DFT results

| formula | symmetry | system | theory | remark | result |
|---|---|---|---|---|---|
| rhombohedral aluminum fluoride | - | point defect B_F | DD-RSH-CAM | this charge state isn't settled | distance from the B atom to its nearest neighbour, Al (charge -3) 2.05 Å; displacement of the B atom from the lattice site (charge -3) 1.04 Å; distance from the B atom to its nearest neighbour, Al (charge -4) 1.99 Å; displacement of the B atom from the lattice site (charge -4) 0.97 Å |
| AlSb | F-43m | interstitial B | HSE06 | - | distance from the B atom to its nearest neighbour, Al (charge -1) 2.10 Å |
| zinc-blende AlAs | F-43m | B on As's site | HSE06 | - | distance from the B atom to its nearest neighbour, Al (charge 0) 2.13 Å; displacement of the B atom from the lattice site (charge 0) 0.15 Å; distance from the B atom to its nearest neighbour, Al (charge -2) 2.08 Å; displacement of the B atom from the lattice site (charge -2) 0.03 Å |